[TPSS] Ru-Ga-Al compound RuGa2Al6 (No. 157), neutral Ru-on-Al antisite defect (13-fold site), 27-atom host supercell: near-Fermi-level density of states (DOS, window half-width ≈ 0.4 eV) = 0.361 states/eV per atom
[r2SCAN meta-GGA] Nb3B2 (P4/mbm), Al substituting for Nb (6-fold site), 1 in 18: near-Fermi-level density of states (DOS, window half-width ≈ 0.4 eV) = 0.322 states/eV per atom
[r2SCAN meta-GGA] MoCuAl2 (P4/mmm), In substituting for Al, 6.25% In: near-Fermi-level density of states (DOS, window half-width ≈ 0.4 eV) = 0.374 states/eV per atom, near-EF spin polarization = 24.65 %, maximum spin magnetic moment on a single atom = 0.592 μ_B
[r2SCAN meta-GGA] Ni-In-Sn compound Ni6InSn (No. 123), neutral Ni vacancy (next to 4 In and 8 Ni), 32-atom host supercell: near-Fermi-level density of states (DOS, window half-width ≈ 0.4 eV) = 0.781 states/eV per atom, near-EF spin polarization = -35.83 %, maximum spin magnetic moment on a single atom = 0.418 μ_B
[rev-vdW-DF2] vanadium tungsten silicide (VW4Si10) (No. 69), neutral Si vacancy (next to 5 Si, 1 V and 4 W), 45-atom host supercell: near-Fermi-level density of states (DOS, window half-width ≈ 0.4 eV) = 0.334 states/eV per atom
[GGA-PBEsol] strontium magnesium gold germanide (Sr2MgAu4Ge3) (No. 115), Ag substituting for Au (site 1 of 3), site fraction 1/16: near-Fermi-level density of states (DOS, window half-width ≈ 0.4 eV) = 0.397 states/eV per atom
[N12] RhPdCuAl (F-43m), neutral Al-on-Rh antisite, 32-atom cell: near-Fermi-level density of states (DOS, window half-width ≈ 0.4 eV) = 0.310 states/eV per atom
[r2SCAN+SOC] Y-Pt compound Y2Pt (No. 62), Pd substituting for Pt, site fraction 1/8: near-Fermi-level density of states (DOS, window half-width ≈ 0.4 eV) = 0.892 states/eV per atom
[GGA-PBEsol] iron gold oxide (Fe3AuO) (No. 63), B substituting for O, site fraction 1/6: near-Fermi-level density of states (DOS, window half-width ≈ 0.4 eV) = 0.706 states/eV per atom, near-EF spin polarization = -49.49 %, total magnetization of the cell = 49.23 μ_B, maximum spin magnetic moment on a single atom = 2.815 μ_B
[HISS] yttrium scandium gallium nitride (YSc2GaN) (No. 123), neutral Y-on-Sc antisite defect, 30-atom host supercell: near-Fermi-level density of states (DOS, window half-width ≈ 0.4 eV) = 0.392 states/eV per atom
[GGA-PBEsol] potassium sodium nickel oxide (KNa2NiO2) (No. 139), neutral K vacancy, 30-atom host supercell: near-Fermi-level density of states (DOS, window half-width ≈ 0.4 eV) = 0.458 states/eV per atom, near-EF spin polarization = -99.14 %, total magnetization of the cell = 6 μ_B, maximum spin magnetic moment on a single atom = 0.861 μ_B
[r2SCAN meta-GGA] Ca3WN3 (P63/m), O substituting for N, 1 in 12: near-Fermi-level density of states (DOS, window half-width ≈ 0.4 eV) = 0.464 states/eV per atom
[r2SCAN meta-GGA] HfZr3Al2 (P-3m1): near-Fermi-level density of states (DOS, window half-width ≈ 0.4 eV) = 0.864 states/eV per atom, G_VRH = 60.71 GPa, Hill-averaged Young's modulus = 153.8 GPa, mixing energy relative to Zr2Al and Hf2Al in the P63/mmc structure = 1.058 meV/atom, Poisson's ratio (Hill) = 0.267, longitudinal wave speed cL in a polycrystal = 5.268 km/s
[GGA-PBEsol] magnesium copper oxide (MgCu5O8) (No. 119), Au substituting for Cu (4-fold site), site fraction 1/10 (remark: not the ground state): near-Fermi-level density of states (DOS, window half-width ≈ 0.4 eV) = 0.686 states/eV per atom, near-EF spin polarization = 26.78 %, total magnetization of the cell = 11.4 μ_B, maximum spin magnetic moment on a single atom = 0.704 μ_B
[GGA-PBEsol] Ba2Mg4Sn3Ge (C222), Cd substituting for Mg (site 3 of 3), 1 in 12: near-Fermi-level density of states (DOS, window half-width ≈ 0.4 eV) = 0.281 states/eV per atom
[HISS] CN4Nb2Zr3 (No. 8), neutral Zr vacancy (site 2 of 3), 30-atom host supercell: near-Fermi-level density of states (DOS, window half-width ≈ 0.4 eV) = 0.215 states/eV per atom
[r2SCAN+SOC] Ti5TaRu6 (Immm): near-Fermi-level density of states (DOS, window half-width ≈ 0.4 eV) = 0.381 states/eV per atom
[r2SCAN meta-GGA] Sr-Mg-Ag-Al compound Sr2MgAg3Al4 (No. 115): near-Fermi-level density of states (DOS, window half-width ≈ 0.4 eV) = 0.494 states/eV per atom
[GGA-PBEsol] TaWMo6 (P4/mmm): near-Fermi-level density of states (DOS, window half-width ≈ 0.4 eV) = 0.508 states/eV per atom
[vdW-DF3-opt2] Au-Zn-Sn compound Au2Zn3Sn2 (No. 194), Cd substituting for Au (11-fold site), site fraction 1/12: near-Fermi-level density of states (DOS, window half-width ≈ 0.4 eV) = 0.335 states/eV per atom
[r2SCAN meta-GGA] platinum boride (Pt3B) (No. 182), O substituting for B, site fraction 1/6: near-Fermi-level density of states (DOS, window half-width ≈ 0.4 eV) = 0.549 states/eV per atom
[r2SCAN+SOC] V6IrGe (Pm-3), neutral V-on-Ge antisite, 32-atom cell: near-Fermi-level density of states (DOS, window half-width ≈ 0.4 eV) = 0.889 states/eV per atom
[HSE06 hybrid DFT] silver tin antimonide (AgSn2Sb3) (No. 9): near-Fermi-level density of states (DOS, window half-width ≈ 0.4 eV) = 0.075 states/eV per atom
[r2SCAN meta-GGA] Ta-Ni compound Ta3Ni (No. 223), Co substituting for Ni, site fraction 1/8: near-Fermi-level density of states (DOS, window half-width ≈ 0.4 eV) = 0.931 states/eV per atom
[r2SCAN+rVV10] Pd7ZnAs2Te2 (I4/mmm), neutral Te-on-As antisite, 24-atom cell: near-Fermi-level density of states (DOS, window half-width ≈ 0.4 eV) = 0.385 states/eV per atom
[GGA-PBEsol] Mg-La-Pt-Al compound MgLaPt4Al2 (No. 166), neutral La-on-Mg antisite defect, 32-atom host supercell: near-Fermi-level density of states (DOS, window half-width ≈ 0.4 eV) = 0.418 states/eV per atom
[r2SCAN+D3(BJ)-ATM] Ti-Pd compound Ti2Pd3 (No. 12), Cd substituting for Ti, site fraction 1/12: near-Fermi-level density of states (DOS, window half-width ≈ 0.4 eV) = 0.703 states/eV per atom
[LDA+SOC] YPo (Fm-3m): near-Fermi-level density of states (DOS, window half-width ≈ 0.4 eV) = 0.729 states/eV per atom
[vdW-DF2] calcium iridium oxide (Ca2IrO4) (No. 65), neutral Ca interstitial, 28-atom host supercell: near-Fermi-level density of states (DOS, window half-width ≈ 0.4 eV) = 0.400 states/eV per atom
[GGA-PBEsol] Ni-Ag-Cu-Al compound Ni2AgCuAl6 (No. 156), neutral Al-on-Ni antisite defect (site 1 of 2), 40-atom host supercell: near-Fermi-level density of states (DOS, window half-width ≈ 0.4 eV) = 0.253 states/eV per atom
[rev-vdW-DF2] Y-Ni-In compound Y6NiIn2 (No. 189): near-Fermi-level density of states (DOS, window half-width ≈ 0.4 eV) = 1.334 states/eV per atom
[optB86b-vdW] Y-Ru-Pt-Ga compound Y2RuPt3Ga4 (No. 115), neutral Ru-on-Pt antisite defect (5-fold site), 40-atom host supercell: near-Fermi-level density of states (DOS, window half-width ≈ 0.4 eV) = 0.521 states/eV per atom